Calculated properties

Compound	Symmetry	Case	Functional	Remark	Result
am-HfO2 with a surface OH concentration of 6.7 per nm²	-	C atom (bonded to 3 H and N; one of 8 alike) of intact adsorbed Hf(NMe2)4, surface coverage 0.84 nm⁻²	HSE06 ΔSCF on r2SCAN+rVV10 geometries	not checked against measurements; one small patch, and a learned potential made the glass; at best metastable, as a reacted form is lower; a bond of the surface opens	C 1s CLS referenced to C bonded to 3 H and N in free Hf(NMe2)4, average of 8 like atoms -0.58 eV
an adatom of Cl on free-standing monolayer MoS2 (2H) under 2% biaxial compression	-	-	r2SCAN+rVV10	not checked against measurements	binding energy of the free neutral atom to the sheet (positive if bound) 0.85 eV
Si3H8* dissociation to SiH3SiH2* and SiH3* on the Si-terminated Mo3Si(110) surface at a precoverage of 14.8 F nm⁻²	-	lateral cell area: 1.35 nm²	harmonic transition-state theory on rev-vdW-DF2	this method missed its lab check on clean surfaces' barriers; the surface itself rearranges; the layer rearranges into a lower form than its reference; it may split as it lands; the layer has a lower arrangement that the search missed; counts from the reactant's rearranged layer; the top may be too high, as its layer is in a higher form than the reactant's; may include a further rebuilding of the surface; the barrier may be too low, as DFT didn't follow the whole path; an earlier saddle may be higher	lg(k_fwd/s⁻¹) at 200 °C -22.0; lg(k_fwd/s⁻¹) at 300 °C -16.3; lg(k_fwd/s⁻¹) at 400 °C -12.4
monoclinic Ga2O3	-	complex of a Fe atom occupying a Ga lattice site and a Li atom occupying a Ga lattice site, charge -1, spin 2, on the Ga site with 4 O at a mean 1.84 Å and the Ga site with 6 O at a mean 2.00 Å, about C1 symmetry, nucleus: O with 3 Ga at 1.88 to 2.09 Å and 1 Fe at 2.01 Å, 2.01 Å from the atom with the most spin	HSE06	-	isotropic hyperfine interaction with the oxygen-17 nucleus -9.59 MHz; anisotropic part b of the ¹⁷O hyperfine interaction (A∥ = a_iso + 2b) -2.03 MHz; electric quadrupole interaction constant eQV_zz/h of O-17 -2.10 MHz; ηQ 0.86; Voronoi atomic spin population ρ 0.042 electrons; atomic s spin population ρs (PAW sphere) 0.004 electrons
reaction HBr* → Br* + H* on Al/Sc-terminated Al3Sc(111) precovered with 8.6 Br per nm²	-	lateral cell area: 1.16 nm²	harmonic transition-state theory on r2SCAN+rVV10//rev-vdW-DF2	the same calculation in rev-vdW-DF2 missed its lab check on clean surfaces' barriers; the barrier may be too low, as DFT didn't follow the whole path	lg(k_fwd/s⁻¹) at 200 °C 5.4; lg(k_fwd/s⁻¹) at 300 °C 6.5; lg(k_fwd/s⁻¹) at 400 °C 7.3; log10 of the reverse rate constant in s⁻¹ at 300 °C, per site at unit coverages 1.8; log10 of the reactive uptake coefficient at 300 °C, excluding site blocking by the layer -5.9
Ti-doped polar orthorhombic Hf0.75Zr0.25O2 (Pca2₁) with Ti on 3.12% of cation sites	-	zero stress, single Hf23Zr8TiO64 SQS, homogeneous polarization switching via Pbcm, O ions crossing the cation planes	r2SCAN+rVV10	-	cell volume per cation at the saddle point 32.35 Å3; theoretical energy band gap (at the transition state) 3.6 eV
zinc-blende InP	F-43m	O on P's site next to P on In's site, charge +1, C3v symmetry, local vibrational mode: the 5th highest of 7 found about its light atoms, in a phonon gap	r2SCAN	its lab check passed, but had no case like this; further local modes may be missing	Δω_harm (¹⁶O → ¹⁸O at the defect O) -9.7 cm^-1
amorphous Ga-Zn oxide (Ga:Zn = 1:2)	-	Zn atom (bonded to 3 O and 1 H; to 3 O without the defect; 1.79 Å from the defect) at interstitial H (charge -1; as H on metal; nearest metals Zn at 1.7 Å, Zn at 1.8 Å, Zn at 1.9 Å, Zn at 2.6 Å and Zn at 3.3 Å)	r2SCAN	not checked against measurements; a learned potential made the glass; usually not the lowest form at this charge; without the cell's charged background, about 0.2 eV higher per unit of positive charge; with the core hole its sign may differ	initial-state Zn 1s binding energy relative to the average for zinc in the defect-free film 0.28 eV; ΔEB(Zn 1s, initial state) with respect to the same site in the defect-free cell -0.14 eV
amorphous 1:3:2 indium-gallium-zinc oxide	-	Zn atom (bonded to 4 O; 3.23 Å from the defect) at an O vacancy (charge 0; the missing O was bonded to 2 In and 2 Zn; nearest metals Zn at 1.4 Å, In at 1.8 Å, Zn at 2.3 Å, In at 3.1 Å and Zn at 3.2 Å)	r2SCAN	not checked against measurements; a learned potential made the glass; with the core hole its sign may differ	initial-state Zn 1s binding energy relative to the average for zinc in the defect-free film 0.32 eV; ΔEB(Zn 1s, initial state) with respect to the same site in the defect-free cell -0.11 eV
Rh(acac)3* → Rh(acac)2* + acac* on CH3-modified Rh(211) (CH3 coverage 0.6 nm⁻²)	-	1.78 nm² cell, acac: acetylacetonate	optB88-vdW//rev-vdW-DF2	the same calculation in rev-vdW-DF2 missed its lab check on clean surfaces' barriers; DFT didn't follow the whole path; the clean surface's value is doubtful	ΔETS relative to the clean surface (gas-phase reference for both) -0.15 eV
Br-covered W(110) at a coverage of 14.2 Br atoms/nm², starting from the clean surface	-	removal of one surface atom as WBr5(g), A = 0.85 nm² per surface cell	r2SCAN+rVV10	not checked against measurements; a rebuilt layer, which a real surface needn't reach; an upper bound	removal energy at the easiest site found, with any ligands taken from the surface 0.37 eV
O3≡Si• dangling bond near the SiO2/Si0.5Ge0.5(001) interface, with the Si0.5Ge0.5 pseudomorphically strained to Si	-	3.6 Å into the amorphous SiO2 from interface 2, total charge 0, reaction: Si• + H2S → Si-SH + H	r2SCAN	one path at one site in one model; an end point may not be fully relaxed; not checked against measurements	forward activation energy 0.15 eV; activation energy of the reverse reaction 0.04 eV; ΔE = E_final − E_initial 0.11 eV
wurtzite GaN	P6_3mc	complex of a Mg atom occupying a Ga lattice site and a Zn atom occupying a Ga lattice site, charge -1, spin 1/2, about C1 symmetry, nucleus: Ga with 4 N at 1.92 to 1.95 Å, 1.92 Å from the atom with the most spin, mean of 2 alike	r2SCAN on HSE06 geometries	the sign means little, as η is near 1	CQ(⁶⁹Ga) 3.97 MHz
interstitial H near the interface of amorphous La2O3 on amorphous HfO2	-	0.7 Å into the amorphous La2O3 from interface 1, bonded to 1 O at charge +1, bonded to 1 Hf + 2 La at charge -1	HSE06	one site in one model; not converged with the cell's size; its depth differs with its charge; this method missed its lab check	ε(+1/-1) − E_VBM, a-La2O3 2.87 eV; conduction band minimum of amorphous La2O3 minus the (+1/-1) charge transition level 1.85 eV; ε(+1/-1) − E_VBM, a-HfO2 3.55 eV; conduction band minimum of amorphous HfO2 minus the (+1/-1) charge transition level 2.00 eV
loss of one F atom from adsorbed CF4 to the Pt(111) surface, leaving CF3* and F*	-	-	harmonic transition-state theory on rev-vdW-DF2	this method missed its lab check on barriers; the program warned about an electronic state	lg(k_fwd/s⁻¹) at 200 °C -14.0; lg(k_fwd/s⁻¹) at 300 °C -9.3; lg(k_fwd/s⁻¹) at 400 °C -6.1; log10 of the reverse rate constant in s⁻¹ at 300 °C, per site at unit coverages -5.4; log10 of the reaction probability per incident gas molecule at 300 °C -22.7
amorphous 2:1:3 indium-gallium-zinc oxide	-	O atom (bonded to 1 In, 1 Ga and 2 Zn; 3.03 Å from the defect) at an O vacancy with one H 3.7 Å away (charge +1; as H on metal; the missing O was bonded to 3 In and 2 Zn; the metals nearest to the vacant site are Zn at 2.2 Å, In at 2.2 Å, In at 2.3 Å, In at 2.5 Å and Zn at 2.5 Å)	r2SCAN	such values missed their lab check; a learned potential made the glass	C_Q(¹⁷O) 4.75 MHz; asymmetry parameter η of the electric field gradient tensor 0.30
F-43m 3C-SiC with Be impurities filling 6.25% of the Si sites (N_Be = 3.0×10²¹ cm⁻³)	-	ordered doping, neutral -43m-symmetry centers, lattice parameters constrained to undoped r2SCAN values, excluding spin-orbit coupling	TASK on r2SCAN geometries	not checked against measurements	theoretical host Eg without dopants 1.990 eV
2D SiGeS2 (SnS prototype), top Si+S, bottom Ge+S	-	PE phase, fully optimized cell	r2SCAN+rVV10	not checked against measurements; the gap closes away from the polar form, so it's sensitive to the k-mesh	energy difference ΔE relative to the polar phase 406.42 meV per 4-atom cell
surface reaction AlH2(Me-amd)(ads) → AlH2(ads) + Me-amd(ads) on Cu(111)	-	Me-amd: N,N'-dimethylacetamidinate	rev-vdW-DF2	this method puts whole depositions too far uphill	ΔEr (each adsorbed species calculated separately) 0.59 eV
amorphous Ga-Zn oxide (Ga:Zn = 1:1)	-	Ga atom (bonded to 5 O; to 4 O without the defect; 3.74 Å from the defect) at an O vacancy (charge +2; the missing O was bonded to 2 Ga and 1 Zn; nearest metals Zn at 2.0 Å, Ga at 2.2 Å, Ga at 2.9 Å, Zn at 3.3 Å and Ga at 3.5 Å)	HSE06 on r2SCAN geometries	such values missed their lab check; a learned potential made the glass	NQCC C_Q for Ga-71 -18.5 MHz
CHCH2NH2(ads) → CCH2NH2(ads) + H(ads) on CoSi2(110) with mixed Co/Si termination	-	-	harmonic transition-state theory on r2SCAN+rVV10//rev-vdW-DF2	the same calculation in rev-vdW-DF2 missed its lab check on barriers; a much lower path may exist	lg(k_fwd/s⁻¹) at 200 °C -1.1; lg(k_fwd/s⁻¹) at 300 °C 1.5; lg(k_fwd/s⁻¹) at 400 °C 3.4; log10 of the reverse rate constant in s⁻¹ at 300 °C, per site at unit coverages 5.7
hydroxylated α-Al2O3(0001), with 15.3 bridging OH per nm²	-	surface O atom (bonded to 2 Al, and to Sb of the adsorbate; accepting an H bond from O; 0.1 Å above the adsorbate-free surface's top heavy atom) beside the adsorbed product of the step O-H* + Sb(NMe2)3 → O-Sb(NMe2)2* + HNMe2, coverage 0.73 per nm²	r2SCAN on r2SCAN+rVV10 geometries	the product may have lower forms	Q_Bader of O (ground state) -1.45 e
interstitial N at the Σ5 (310)[001] symmetric tilt grain boundary in θ-CuAl2	-	segregant areal density 1.1 nm^-2	r2SCAN	not checked against measurements; may include another fault beside the boundary	segregation energy relative to the equivalent site in bulk CuAl2 (negative if bound), most stable site -0.18 eV
a-In-Zn-O (cation ratio In:Zn = 1:5)	-	H atom (neighbours Zn at 1.69 Å (which has 3 O), Zn at 1.74 Å (3 O), Zn at 1.75 Å (3 O); nearest O at 2.36 and 2.52 Å) at an O vacancy with one H 3.3 Å away (charge 0; as H on metal; the missing O was bonded to 4 Zn; the metals nearest to the vacant site are In at 1.8 Å, Zn at 2.0 Å, Zn at 2.1 Å, In at 2.5 Å and Zn at 3.4 Å)	HSE06 on r2SCAN geometries	not checked against measurements; a learned potential made the glass; it may ionize in a larger cell; this form is never the stable one in HSE06	¹H Fermi contact hyperfine coupling 2.5 MHz; principal hyperfine parameter Aii of ¹H (smallest in magnitude) 1.4 MHz; A_mid(¹H) (hyperfine principal value of intermediate magnitude) 1.7 MHz; largest-magnitude principal value of the ¹H hyperfine tensor 4.3 MHz
Pd substituted at the Ta position in non-crystalline Ta39Al14N47	-	averaged over the different sites	r2SCAN	not checked against measurements; a learned potential made the glass	energy of substitution with Pd and Ta chemical potentials taken from the bulk elements 1.45 eV
NH2 on EtCp-precovered Mo(110) (2.3 EtCp/nm²)	-	lateral cell area: 1.75 nm²	rev-vdW-DF2	-	shortest interfacial N–Mo bond, adsorbate N to surface Mo 2.14 Å; N-H bond length of the adsorbed species 1.03 Å
ordered Hf0.5Zr0.5O2	Pc	complex of an Al atom occupying a Hf lattice site and a Ti atom occupying a Hf lattice site, polar orthorhombic phase, Hf and Zr in alternate (001) planes, charge 0, spin 1/2, about C1 symmetry, nucleus: O with 1 Al at 2.02 Å, 1 Hf at 2.05 Å, 1 Zr at 2.19 Å and 1 O at 2.26 Å, 2.26 Å from the atom with the most spin	HSE06	a lower, rearranged state exists	p-projected spin magnetization within the atom's PAW sphere 0.198 electrons
reaction Hf(MeCp)* → Hf* + (MeCp)* on Si-terminated HfSi(210) (axes b < c < a)	-	-	harmonic transition-state theory on r2SCAN+rVV10//rev-vdW-DF2	the same calculation in rev-vdW-DF2 missed its lab check on barriers; a much lower path may exist	lg(k_fwd/s⁻¹) at 200 °C -11.3; lg(k_fwd/s⁻¹) at 300 °C -7.1; lg(k_fwd/s⁻¹) at 400 °C -4.1; log10 of the reverse rate constant in s⁻¹ at 300 °C, per site at unit coverages 9.5
monoclinic ZrO2	-	complex of a Cl atom occupying an O lattice site and a La atom occupying a Zr lattice site, charge +1, spin 1/2, on the O site with 3 Zr at a mean 2.09 Å, about C1 symmetry, nucleus: Zr with 7 O at 2.06 to 2.26 Å, 2.26 Å from the atom with the most spin	r2SCAN on HSE06 geometries	this charge is never the stable one	CQ(⁹¹Zr) -31.9 MHz; Voronoi atomic spin population ρ -0.007 electrons
P at the coincidence interface of Ir(111) with two sheets of graphene	-	one solute atom per 0.83 nm², matched at 13:16 surface cells, rotated by 13.9°, graphene strained by -0.5% and -0.5%	rev-vdW-DF2	the same calculation in r2SCAN missed its lab check; an idealized interface, with no sites tried inside the graphene	Rice-Wang change in work of separation per solute atom, solute on the Ir fracture surface (negative if embrittling) -1.11 eV
gas-phase addition reaction of MoOCl4 with H2S giving Mo(OH)(SH)Cl4	-	-	ωB97M-V//ωB97X-D3(BJ)	not checked against measurements	enthalpy of activation at 298 K (singlet pathway, from separated reactants) 138.4 kJ/mol
initially bare anatase TiO2(001) surface at an adsorbed HBr coverage of 3.1 nm⁻²	-	A = 1.28 nm² per surface cell	r2SCAN+rVV10	a rebuilt layer, which a real surface needn't reach; the starting surface has a lower form	back-bond scission count per cell 3